DFT results

Q: What does r2SCAN meta-GGA give for a neutral Cr vacancy in RbLiCrO4 [P31c] (calculated in a cell of 42 atoms)?
A: The total spin moment ms of the cell is 6 Bohr magnetons and the maximum site-projected spin moment is 1.435 Bohr magnetons.